Si-N bond-breaking step in wet etching of hydrogen-rich nitride or polysilazane by aqueous OH⁻ (cluster model SiH2(NH2)-NHSiH3), 3 additional explicit water molecules, 1 M etchant, associative pathway, not the lowest path found / PBE0-D3(BJ)/SMD//B3LYP-D4 (remark: this method missed its lab check; ωB97M-V's Si-N barriers are far below those from measured etch rates) / Gibbs free energy of activation ΔG‡ at 25 °C for the greatest climb from the reactants or any previously reached minimum: 50.1 kJ/mol
the aqueous cleavage of the Ge-Sn bond of GeH3-SnH3 (a cluster model of GeSn) by HF2⁻, 3 further explicit waters, etchant at 1 mol/L, direct path with no adduct / r2SCAN-D4/SMD//B3LYP-D4 (remark: this method missed its lab check) / Gibbs free energy of activation ΔG‡ at 25 °C for the greatest climb from the reactants or any previously reached minimum: 117.0 kJ/mol / common logarithm of the transition-state theory (TST) rate per bond per second in 1 molar etchant at 25 °C: -7.7